First-principles data

α-cristobalite SiO2(101) with 4.9 single silanols per nm², etch step (*NH)(*O)2SiF + CH3F(g) → (*O)2SiF2···*NH(CH3) (CH3F adding across the Si-N back bond; NH in place of one of the site's O neighbours), 1.63 nm² cell by transition-state theory on r²SCAN+rVV10 (remark: this method missed its lab check on barriers) => log10 of the rate per vacant site in s⁻¹ for barrier crossing from the gas phase, 1 Torr and 25 °C -35.4, log10 of the rate per vacant site in s⁻¹ for barrier crossing from the gas phase, 1 Torr and 250 °C -19.6, log10 of the rate per vacant site in s⁻¹ for barrier crossing from the gas phase, 1 Torr and 600 °C -10.9, log10 of the unimolecular rate constant in s⁻¹ at 25 °C, adsorbed state to transition state -30.5, log10 of the unimolecular rate constant in s⁻¹ at 250 °C, adsorbed state to transition state -12.5, log10 of the unimolecular rate constant in s⁻¹ at 600 °C, adsorbed state to transition state -2.9
clean Si0.5Ge0.5(001)-(2×1) surface of a layer commensurate with the silicon lattice (−2.0% in-plane strain), reaction SiH3CH3(g) → SiH2CH3* + H* (dissociative adsorption) at the two atoms of one dimer (bare Ge and bare Ge), cell cross-section 2.36 nm² parallel to the surface by transition-state theory on r²SCAN+rVV10 (remark: this method missed its lab check on barriers; one random arrangement of the alloy) => log₁₀ of the rate of crossing the barrier from the gas, per free site, in s⁻¹, at p = 1 Torr and T = 400 °C 1.1, log₁₀ of the rate of crossing the barrier from the gas, per free site, in s⁻¹, at p = 1 Torr and T = 600 °C 1.4, log₁₀ of the rate of crossing the barrier from the gas, per free site, in s⁻¹, at p = 1 Torr and T = 800 °C 1.7, log₁₀ of the rate of crossing the barrier from the gas, per free site, in s⁻¹, at p = 1 Torr and T = 1000 °C 1.9, log10 of the rate coefficient in s⁻¹ for crossing the barrier out of the adsorbed state at 400 °C 8.1, log10 of the rate coefficient in s⁻¹ for crossing the barrier out of the adsorbed state at 600 °C 9.1
(2×1) Si(100) with one hydrogen atom chemisorbed on each atom of the surface dimers, etch step (*Si)2(*SiH)SiF + HF(g) → (*Si)2SiF2 + *SiH2 (HF breaking the Si-Si dimer bond; biaxially strained by +2%), computational cell spanning 1.23 nm² in the surface plane by transition-state theory on rev-vdW-DF2//r²SCAN+rVV10 (remark: r2SCAN+rVV10 missed its lab check on barriers) => base-10 logarithm of the reaction rate in s⁻¹ per unoccupied site, starting from the gaseous reactant at 1 Torr and 25 °C -13.6, base-10 logarithm of the reaction rate in s⁻¹ per unoccupied site, starting from the gaseous reactant at 1 Torr and 250 °C -6.4, base-10 logarithm of the reaction rate in s⁻¹ per unoccupied site, starting from the gaseous reactant at 1 Torr and 600 °C -2.4, common logarithm of the rate coefficient in s⁻¹ for crossing the barrier from the adsorbed state at 25 °C -9.6, common logarithm of the rate coefficient in s⁻¹ for crossing the barrier from the adsorbed state at 250 °C -0.1, common logarithm of the rate coefficient in s⁻¹ for crossing the barrier from the adsorbed state at 600 °C 4.9
otherwise H-covered Ge(110), reaction NH3(g) → NH2* + H* (dissociative adsorption) at two bonded surface atoms (bare Ge and bare Ge), 1.36 nm² cell by transition-state theory on HSE06-D3(BJ)//r²SCAN+rVV10 with a ωB97M-V cluster correction (remark: r2SCAN+rVV10 missed its lab check on barriers) => log₁₀ of the rate of crossing the barrier from the gas, per free site, in s⁻¹, at p = 1 Torr and T = 300 °C -1.9, log₁₀ of the rate of crossing the barrier from the gas, per free site, in s⁻¹, at p = 1 Torr and T = 400 °C -1.4, log₁₀ of the rate of crossing the barrier from the gas, per free site, in s⁻¹, at p = 1 Torr and T = 500 °C -0.9, log10 of the rate coefficient in s⁻¹ for crossing the barrier out of the adsorbed state at 300 °C -1.3, log10 of the rate coefficient in s⁻¹ for crossing the barrier out of the adsorbed state at 400 °C 0.8, log10 of the rate coefficient in s⁻¹ for crossing the barrier out of the adsorbed state at 500 °C 2.3